Calculated properties

Calculations on Hf(NO3)4 adsorbed on a full inhibitor layer of acetylacetone (enol) (bound by Hacac → C5H7O2* + ½ H2; 2.7 per nm²) on clean Cu(111) surface (1.48 nm² cell) with r2SCAN+rVV10 (remark: the inhibitors move aside, over an unknown barrier) yield a closest O···Cu contact, O of the molecule to Cu of the surface of 2.04 Å, a closest N···Cu contact, N of the molecule to Cu of the surface of 2.00 Å, a height of the precursor Hf atom above the topmost heavy atom of the undisturbed layer of 0.8 Å and a net Bader charge of the adsorbed molecule of -1.51 e.